DFT results

With LC-ωPBE-D3(BJ)/SMD//B3LYP-D4, we obtain for attack by two HF(aq) on the SiN_x model cluster Si(NH2)2(OH)-NH2 with rupture of the Si–N bond (reactants plus 3 explicit H2O, preformed etchant complex conc. 1 M, associative mechanism, alt. to lowest path found) (remark: this method missed its lab check; ωB97M-V's Si-N barriers are far below those from measured etch rates) a Gibbs energy barrier at 25 °C (largest rise from the reactants or any minimum reached first) of 49.9 kJ/mol.
Calculations on a substitutional Cu impurity at the La site in A-La2O3 (charge +2, spin 1, about C1 symmetry, nucleus: O with 5 La at 2.67 to 2.78 Å and 2 O at 2.95 to 2.98 Å, with the most spin, mean of 2 alike) with r2SCAN on HSE06 geometries (remark: a lower, rearranged state exists) yield a quadrupole coupling eQVzz/h of ¹⁷O of -14.1 MHz and a net spin on the atom (in its Voronoi cell) of 0.792 electrons.
Calculations on the reaction CH3CH* → CH3C* + H* on Ir(100) with harmonic transition-state theory on r2SCAN+rVV10//rev-vdW-DF2 (remark: the same calculation in rev-vdW-DF2 missed its lab check on barriers) yield a log10 of the forward rate constant in s⁻¹ (200 °C) of 12.9, a log10 of the forward rate constant in s⁻¹ (300 °C) of 12.9, a log10 of the forward rate constant in s⁻¹ (400 °C) of 13.0 and a log10 of the backward rate constant in s⁻¹ (300 °C, per site at unit coverages) of 3.1.
With r2SCAN, we obtain for a free-standing (100) slab, 0.73 nm thick, of OsSi (Pm-3m) (5 atomic planes, both outermost planes Si, [010] transport at 300 K, from projections onto atom-centered spheres) (remark: a lower magnetic state may have been missed; magnetic here, unlike the bulk, perhaps spuriously; functionals differ widely on its moments; another spin state competes) a share of the ballistic conductance (layer 1 from the top, Si) of 20.1 %, a share of the ballistic conductance (layer 2 from the top, Os) of 27.8 % and a share of the ballistic conductance (layer 3 from the top, Si) of 4.1 %.